1. Zn8Se4Te3S (R3m, No. 160): HSE06 formation energy from the elements -0.7 eV atom⁻¹
2. wolframite-type ScTaO4 (P2/c, No. 13): MACE-MPA-0+D3(BJ) (machine-learned potential) formation energy from the elements -3.4 eV atom⁻¹
3. YSc2In3Te6 (C2/m), I substituting for Te (site 1 of 2), 1 in 18: SG4 substitutional energy 0.2 eV
4. TiTaMoRh (F-43m), (110) surface, 8.8 Å film: HSEsol+SOC (remark: doubtful: it includes the strain energy of another functional's geometry) γ_surf 3.1 J/m²
5. Ag2CrO2 (P-3m1), (10-10) surface, 7.6 Å film: PBEsol electronic DOS in a window of about ±0.2 eV centered on the Fermi energy 0.353 states/eV per atom, spin polarization P close to the Fermi level 77.21 %, maximum local spin moment 2.391 μ_B
6. Co (P6/mmm), (0001) surface, 8.0 Å film: HISS (remark: doubtful: it includes the strain energy of another functional's geometry) γ_surf 0.3 J/m²; vs measured: Co (Fm-3m): mean surface energy 2.282 J/m² (high temperature, near melting point)
7. Fe5Co2Pt2Ni (P4mm, No. 99), (110) facet, 5.7 Å film: PBEsol γ_surf 2.6 J/m²
8. HfAs (Cmcm, No. 63), (001) facet, 10.9 Å film: BEEF-vdW electronic DOS in a window of about ±0.2 eV centered on the Fermi energy 0.555 states/eV per atom
9. trirutile ZnTa2O6, (001) facet, 9.2 Å film: PBEsol ionization potential 7.8 eV
10. LiCu2AgO4 (Pmm2): HSE06 (remark: doubtful: it includes the strain energy of another functional's geometry) formation energy from the elements -0.5 eV atom⁻¹
11. NbCoAl (Pnma, No. 62): TASK electronic DOS in a window of about ±0.4 eV centered on the Fermi energy 0.682 states/eV per atom
12. AuSn2Sb (R-3m, No. 166): HSEsol calculated band gap Eg 0.0 eV
13. orthorhombic In2W3O12, (100) facet, 13.5 Å film: HISS (remark: doubtful: it includes the strain energy of another functional's geometry) γ_surf 0.4 J/m²
14. Hf2CSi (P63/mmc), (11-20) surface, 8.1 Å film: LDA WF 3.7 eV
15. Co3Pt5 (P4/mmm, No. 123): PBEsol+DMFT highest long-lived on-site d-electron moment in the paramagnetic (PM) phase 1.455 μ_B, largest instantaneous d-shell magnetic moment 1.865 μ_B
16. Hf3C2N (P-3m1, No. 164), (10-10) facet, 11.2 Å film: LDA (remark: doubtful: it includes the strain energy of another functional's geometry) γ_surf 4.3 J/m²
17. Ba2SrMnS6 (Fm-3m, No. 225): OFR2 electronic DOS in a window of about ±0.4 eV centered on the Fermi energy 0.756 states/eV per atom, spin polarization P close to the Fermi level -2.49 %, maximum local spin moment 2.736 μ_B
18. Pt4Ni5PdCu2 (I4mm): MACE-MPA-0 (machine-learned potential) arithmetic mean of the Voigt and Reuss shear moduli 79.55 GPa, polycrystalline Young's modulus (Hill) 210.7 GPa, ω_max(Γ) of the simulation cell 234.7 cm^-1, ΔE_mix vs. P4/mmm Pt2Pd3Cu and P4/mmm Pt2Ni3Cu -2.994 meV/atom, Poisson's ratio (Voigt–Reuss–Hill average) 0.324, isotropic aggregate VP 4.718 km s⁻¹
19. Cd3Hg2S3Se2 (C2), (100) surface, 18.8 Å film: HSE06 electron affinity (EA) 5.0 eV
20. MgNi6Ge6 (P6/mmm), (10-11) surface, 3.8 Å film: PET-OMat-S (machine-learned potential) γ_surf 1.0 J/m²
21. Y8C3Se4O (R-3m, No. 166): v2-sregTM electronic DOS in a window of about ±0.4 eV centered on the Fermi energy 0.258 states/eV per atom
22. Ti2RuCoSi2 (Pmn21, No. 31), (010) facet, 12.2 Å film: HSE06 (remark: doubtful: it includes the strain energy of another functional's geometry) γ_surf 2.9 J/m²
23. Ni3Si4 (C2/m, No. 12), (001) facet, 13.5 Å film: HSE06 calculated band gap Eg 0.0 eV
24. Ag3Cu2 (P4mm, No. 99), (110) facet, 4.0 Å film: PBEsol (remark: doubtful) WF 4.6 eV